DFT results

With DFT-HSE06, we obtain for monoclinic Ag₂In₂TeSe₃ (C2, #5) a computed min. direct gap of 0.92 eV.
Calculations on monoclinic Ag₂Al₂Te₃Se (C2, #5) with HSEsol yield a computed min. direct gap of 2.01 eV, a computed band-gap energy (incl. SOC) of 1.85 eV, a crystal density of 5.37 g/cc and a ΔE vs. competing phases of 11 meV/atom.
With DFT-HSE06, we obtain for monoclinic RbBiO₂ (C2/c, #15) a computed min. direct gap of 2.96 eV.
With DFT-HSE06, we obtain for trigonal CaIr₂P₂ (P3₂21, #154) a computed min. direct gap of 0.72 eV.
With r2SCANh, we obtain for BiAl2S4 (P4/nnc) a computed min. direct gap of 3.60 eV, a crystal density of 3.76 g/cc and a ΔE vs. competing phases of -43 meV/atom.
Calculations on tetragonal Pt₂SeS (P-4m2, #115) with r2SCANh yield a computed min. direct gap of 1.29 eV and a crystal density of 10.40 g/cc.
With DFT-HSE06, we obtain for CaGeO₃ wollastonite a computed min. direct gap of 5.55 eV.
Calculations on AlGe2Sb (I-42d) with DFT-HSE06 yield a computed min. direct gap of 0.97 eV.
With DFT-HSE06, we obtain for orthorhombic CN (Pnnm, #58) a computed min. direct gap of 6.13 eV, a crystal density of 3.56 g/cc and a ΔE vs. competing phases of 388 meV/atom.
Calculations on tetragonal MgHgZn₂S₄ (I-42m, #121) with DFT-HSE06 yield a computed min. direct gap of 2.66 eV, a computed band-gap energy (incl. SOC) of 2.64 eV, a crystal density of 4.57 g/cc and a ΔE vs. competing phases of 18 meV/atom.
As measured, LuRhO3 (Pnma) has a band gap of 2.2 eV (perovskite, approximate). Calculations on orthorhombic LuRhO₃ (Pnma, #62) with DFT-HSE06 yield a computed min. direct gap of 2.81 eV, a crystal density of 9.82 g/cc and a ΔE vs. competing phases of -41 meV/atom.
Calculations on trigonal Mg₂In₂Te₅ (P-3m1, #164) with DFT-HSE06 yield a computed min. direct gap of 1.16 eV and a computed band-gap energy (incl. SOC) of 0.88 eV.
Calculations on monoclinic Na₂MgGeO₄ (Pc, #7) with DFT-r2SCAN yield a computed min. direct gap of 4.14 eV.
With r2SCANh, we obtain for monoclinic Lu₂MoO₆ (C2/c, #15) a computed min. direct gap of 2.99 eV, a crystal density of 8.24 g/cc and a ΔE vs. competing phases of -30 meV/atom.
With DFT-HSE06, we obtain for Gd3InO6 (R-3) a computed min. direct gap of 5.26 eV.
Calculations on barite-type BaSeO₄ with HSE06+D3 yield a computed min. direct gap of 6.43 eV, a computed band-gap energy (incl. SOC) of 6.39 eV, a crystal density of 5.03 g/cc and a ΔE vs. competing phases of -145 meV/atom.